Q: What does HSE06 ΔSCF on r²SCAN geometries give for a complex of a Ga-on-Si substitution and a Na interstitial defect (Ga<sub>Si</sub>–Na<sub>i</sub>) in α-quartz silica [No. 154] (charge 0, atom: Na with 6 O at 2.16 to 2.69 Å, part of the defect) (remark: such values missed their lab check, which had only other elements)?
A: The core-level Na 1s binding-energy shift (relative to interstitial Na at charge +1) is -1.26 eV.